1. the reaction Al(CH3)3Cl* + RuCl(CO)3* → Ru(CH3)Cl(CO)3* + Al(CH3)2Cl* on Ru(0001): r2SCAN+rVV10//rev-vdW-DF2 (remark: the same calculation in rev-vdW-DF2 missed its lab check; a bond is so stretched that an adsorbate may be little more than its pieces; close to its periodic image, so may depend on the cell's size; the barrier may be far too high, as the path may not begin at the reactant's lowest pose; the path may not begin at the reactant's pose; only an estimate, as no saddle converged) activation energy Ea (reference: reactants adsorbed separately) 2.60 eV
2. surface reaction H2O(ads) + F(ads) → HF(ads) + OH(ads) on Mo(321): rev-vdW-DF2 (remark: this method missed its lab check) activation energy Ea (reference: reactants adsorbed separately) 0.62 eV
3. *AlH(CH3)2 + *ScI3 → *AlH(CH3)2I + *ScI2 on the mixed Al/Sc-terminated Al3Sc(111) surface: rev-vdW-DF2 (remark: this method missed its lab check; the saddle is only one stage's, and another may be higher; DFT didn't follow the whole path; the top lies below the separated reactants or products) activation energy Ea (reference: reactants adsorbed separately) 0.78 eV
4. surface reaction CH3CH(ads) + O(ads) → CH2CH(ads) + OH(ads) on Rh(211): r2SCAN+rVV10//rev-vdW-DF2 (remark: the same calculation in rev-vdW-DF2 missed its lab check; the slab's lower magnetic state isn't used) activation energy Ea (reference: reactants adsorbed separately) 0.93 eV
5. elementary step NH2(ads) + O(ads) → NH(ads) + OH(ads) on the Si-terminated (10-12) surface of TaSi2: optB88-vdW//rev-vdW-DF2 (remark: the same calculation in rev-vdW-DF2 missed its lab check; the surface itself rearranges; the barrier may be too low, as DFT didn't follow the whole path) activation energy Ea (reference: reactants adsorbed separately) 1.17 eV
6. reaction of adsorbed cyclo[C(CH)CHCHCHCH] with adsorbed O to adsorbed cyclo[C(C)CHCHCHCH] and OH on Ir(111): optB88-vdW//rev-vdW-DF2 (remark: the same calculation in rev-vdW-DF2 missed its lab check) activation energy Ea (reference: reactants adsorbed separately) 1.39 eV
7. the reaction AlH3* + CuCl* → AlH3Cl* + Cu* on Cu(111): rev-vdW-DF2 (remark: this method missed its lab check; a lower path, on which other bonds change too, may exist; further bonds break past the saddle) activation energy Ea (reference: reactants adsorbed separately) 0.21 eV
8. reaction acac* + HI* → Hacac* + I* on Ni(111), Hacac: acetylacetone (enol), acac: acetylacetonate: r2SCAN+rVV10//rev-vdW-DF2 (remark: the same calculation in rev-vdW-DF2 missed its lab check) activation energy Ea (reference: reactants adsorbed separately) 0.06 eV
9. reaction 2 NH* → NH2* + N* on Mo/N-terminated β-Mo2N(001): rev-vdW-DF2 (remark: this method missed its lab check; a much lower path may exist) activation energy Ea (reference: reactants adsorbed separately) 2.13 eV
10. Ta(CH3)3Cl2* + Al(CH3)3* → Al(CH3)3Cl* + Ta(CH3)3Cl* step on the (110) surface of Al3Ta with Al termination: r2SCAN+rVV10//rev-vdW-DF2 (remark: the same calculation in rev-vdW-DF2 missed its lab check; an adsorbed state has a lower form, perhaps behind a barrier; DFT didn't follow the whole path) activation energy Ea (reference: reactants adsorbed separately) 0.38 eV
11. surface reaction CH2CN(ads) + O(ads) → CHCN(ads) + OH(ads) on Co(0001): rev-vdW-DF2 (remark: this method missed its lab check) activation energy Ea (reference: reactants adsorbed separately) 1.21 eV
12. the reaction WCl5* + AlH2* → WCl4* + AlH2Cl* on W(110): RPBE//rev-vdW-DF2 (remark: the barrier may be far too high, as the path may not begin at the reactant's lowest pose; only an estimate, as no saddle converged) activation energy Ea (reference: reactants adsorbed separately) 0.87 eV
13. the reaction Al(CH3)3Cl* + Ti(CH3)Cl2* → Ti(CH3)2Cl2* + Al(CH3)2Cl* on Al-terminated γ-TiAl(110): r2SCAN+rVV10//rev-vdW-DF2 (remark: the same calculation in rev-vdW-DF2 missed its lab check; the energy of spin polarization is rev-vdW-DF2's; the saddle is only one stage's, and another may be higher; DFT didn't follow the whole path; the slab's lower magnetic state isn't used) activation energy Ea (reference: reactants adsorbed separately) 0.23 eV
14. the reaction NbBr5* + Si* → NbBr4* + SiBr* on Si-terminated NbSi2(10-12): r2SCAN+rVV10//rev-vdW-DF2 (remark: the same calculation in rev-vdW-DF2 missed its lab check; further bonds break past the saddle) activation energy Ea (reference: reactants adsorbed separately) 0.48 eV